Simulation summary

Cs2Te5 [Cmcm] by r2SCAN+rVV10 shifted to the HSE06 gap -> computed optical absorption onset relative to E_g 0.44 eV, photon energy hν at the 10 per micron onset of direct absorption 1.52 eV, ideal PCE at 0.5 μm absorber thickness (direct transitions only) 21.4 %